First-principles data

According to transition-state theory on r2SCAN+rVV10, the reaction Si-H* + SiMe3(NMe2) → Si-NMe2* + SiHMe3 (SiMe3(NMe2) = (dimethylamino)trimethylsilane) on (101) face of α-cristobalite (SiO$_2$) bearing 4.9 silicon–hydrogen bonds per square nanometer (in-plane cell area 1.63 nm², pressure of the gas 10 Pa) (remark: this method missed its lab check on sticking probabilities) has a log10 of the site-normalized net reaction rate in s⁻¹ at 150 °C, with competing channels neglected of -15.7, a log10 of the site-normalized net reaction rate in s⁻¹ at 250 °C, with competing channels neglected of -13.3, a log10 of the site-normalized net reaction rate in s⁻¹ at 350 °C, with competing channels neglected of -11.6 and a log10 of the site-normalized net reaction rate in s⁻¹ at 450 °C, with competing channels neglected of -10.3.